Computed values

| Compound | Space group | Method | Shear modulus G [GPa] | Elastic modulus [GPa] | Poisson ratio | D_calc [g cm⁻³] | Bulk modulus under hydrostatic loading [GPa] | Universal elastic anisotropy (AU) | experimental value |
|---|---|---|---|---|---|---|---|---|---|
| monoclinic SrLaCuSbO6 | Pc | r2SCAN meta-GGA | 56.4 | 147 | 0.30 | 6.55 | 116 | 0.59 | - |
| monoclinic BaNiCu | P21/m | r²SCAN+rVV10 | 13.1 | 33.5 | 0.28 | 5.10 | 20.6 | 7.1 | - |
| La8P4S3 | C2/m | r²SCAN+rVV10 | 41.5 | 105 | 0.26 | 5.25 | 72.7 | 0.94 | - |
| tetragonal Ta3Pt4 | I4/mmm | r2SCAN meta-GGA | 91.8 | 246 | 0.34 | 19.1 | 258 | 2.1 | - |
| trigonal Sc4Pt2Cu3 | P-3m1 | r2SCAN meta-GGA | 27.5 | 75.8 | 0.38 | 8.21 | 103 | 1.4 | - |
| KMgCl3 | Pnma | r2SCAN meta-GGA | 17.6 | 45.3 | 0.29 | 2.34 | 35.1 | 0.13 | density = 2.34 g/cm³ (orthorhombic perovskite, single crystal, direct density measurement) |
| hexagonal Sc3NiRh2Ga3 | P-62m | r2SCAN meta-GGA | 31.7 | 87.8 | 0.39 | 6.94 | 128 | 2.3 | - |
| Pd6Ga2B | Fm-3m | r2SCAN meta-GGA | 33.3 | 93.9 | 0.41 | 10.3 | 171 | 0.10 | - |
| tetragonal BaAc2BeS5 | I4/mcm | r2SCAN meta-GGA | 38.6 | 96.3 | 0.25 | 5.70 | 63.8 | 0.07 | - |
| Mg5PdIn4 | P4/mmm | r2SCAN meta-GGA | 17.5 | 47.4 | 0.35 | 5.38 | 53.2 | 0.93 | - |
| Sr2YSbO6 | P21/c | r2SCAN meta-GGA | 77.8 | 198 | 0.27 | 5.69 | 145 | 0.12 | - |
| trigonal La2Pd3PtAl2 | P3m1 | r2SCAN meta-GGA | 33.4 | 89.8 | 0.34 | 8.44 | 92.3 | 0.23 | - |
| orthorhombic SrPtP2O7 | Imma | r2SCAN meta-GGA | 32.8 | 85.3 | 0.30 | 5.03 | 67.6 | 0.88 | - |
| U2RuGa8 | P4/mmm | r2SCAN meta-GGA | 67.3 | 165 | 0.23 | 9.23 | 101 | 0.07 | - |
| rhombohedral SrPdCuAl | R3m | r2SCAN meta-GGA | 26.3 | 69.0 | 0.31 | 5.40 | 59.1 | 1.2 | - |
| Ba3Bi2MnO9 | P-3m1 | r²SCAN+U | 73.8 | 186 | 0.26 | 7.67 | 129 | 0.00 | - |
| La6ScZn2 | C2/m | r2SCAN meta-GGA | 16.0 | 41.5 | 0.29 | 6.07 | 33.7 | 0.49 | - |
| tetragonal Zr5S4 | I4/m | r2SCAN meta-GGA | 23.1 | 64.2 | 0.39 | 5.24 | 94.5 | 29 | - |
| monoclinic WMo5 | C2/m | r2SCAN meta-GGA | 133 | 345 | 0.30 | 11.7 | 281 | 0.20 | - |
| triclinic CuZn3InS5 | P1 | r2SCAN meta-GGA | 31.7 | 83.5 | 0.32 | 4.39 | 75.8 | 0.24 | - |
| orthorhombic LiYbAs | Pnma | r2SCAN meta-GGA | 37.0 | 88.1 | 0.19 | 7.10 | 43.8 | 1.1 | - |
| orthorhombic Mg3CrN4 | Pmn21 | r2SCAN meta-GGA | 59.8 | 156 | 0.31 | 3.14 | 134 | 0.13 | - |
| La2Zn3InGa4 | P-4m2 | r2SCAN meta-GGA | 42.2 | 107 | 0.27 | 7.06 | 76.0 | 0.23 | - |
| tetragonal Ba2Ca2As2O | I4/mmm | r²SCAN+rVV10 | 34.3 | 84.2 | 0.23 | 4.65 | 51.1 | 0.55 | - |